Computed values

LiRuO3 (R3c) / DFT (r2SCAN) / density of states within about 0.4 eV of the Fermi level: 0.597 states/eV per atom
trigonal CaS<sub>2</sub> (calcium disulfide) (No. 164) / DFT (r2SCAN) (remark: doubtful: it includes the strain energy of another functional's geometry) / energy relative to the Pna21 structure: 777.5 meV/atom
Fe6InGe (P4/mmm) / MACE-MPA-0 (machine-learned potential) (remark: without LO-TO splitting) / highest zone-center phonon: 236 cm⁻¹
orthorhombic InSb (indium antimonide) (No. 53), under uniaxial strain of -3% in the [001] direction / hybrid DFT (HSE06) (remark: doubtful) / energy relative to the unstrained cell: 6.204 meV/atom
trigonal Al<sub>3</sub>VC<sub>2</sub>P<sub>2</sub> (No. 164), at the lattice parameters of Ti<sub>3</sub>VC<sub>2</sub>P<sub>2</sub> / hybrid DFT (HSE06) / density of states within about 0.4 eV of the Fermi level: 0.268 states/eV per atom
tetragonal Fe<sub>4</sub>CoPd<sub>2</sub>Ni (No. 123) / DFT (r2SCAN) / density of states within about 0.2 eV of the Fermi level: 0.687 states/eV per atom / spin polarisation near the Fermi level: -64.00 % / largest spin moment on one atom: 3.005 μB
orthorhombic Ni<sub>3</sub>Rh<sub>3</sub>Al<sub>2</sub> (No. 47) / MACE-MPA-0 (machine-learned potential) / lowest optical phonon at the zone centre (negative if imaginary): 63.68 cm⁻¹
monoclinic SnPt<sub>3</sub>Se<sub>8</sub> (No. 12), shear strain of +3.38% between the [010] and [100] directions / DFT (LDA) (remark: doubtful: the gap is so narrow that the bands may be crossed or inverted) / theoretical smallest direct gap: 0.523 eV
rhombohedral calcium hexafluorosilicate (R-3) / DFT (PBEsol) (remark: doubtful: the pseudopotential, basis or grid may have caused an error) / volume: 14.0 Å³ per atom
tetragonal VNbO<sub>5</sub> (No. 129) / SevenNet-0+D3(BJ) (machine-learned potential) (remark: doubtful: it relaxed to a cell whose proportions differ from the given one's by over 8%; without LO-TO splitting) / highest zone-center phonon: 878 cm⁻¹
rhombohedral Sc<sub>2</sub>InSbO<sub>6</sub> (No. 146) / WC / theoretical band gap: 1.98 eV
IrCuAl2 (Cmme) / DFT (PBEsol) / volume: 13.3 Å³ per atom
Rb3KCu2Sb2 (Pm) / GLLB-SC / theoretical band gap: 2.80 eV
tetragonal LiZn<sub>2</sub>AlSe<sub>4</sub> (No. 82) / hybrid DFT (HSE06) / volume: 23.0 Å³ per atom
trigonal MgCdBe<sub>2</sub>Te<sub>4</sub> (No. 156) / DFT (r2SCAN) / formation energy: -0.55 eV per atom
orthorhombic Ge<sub>2</sub>N<sub>2</sub>O (No. 36), under uniaxial strain of +0.75% in the [100] direction / hybrid DFT (HSE06) / theoretical smallest direct gap: 4.537 eV / energy relative to the unstrained cell: 0.367 meV/atom / uniaxial stress, positive in tension: 1.379 GPa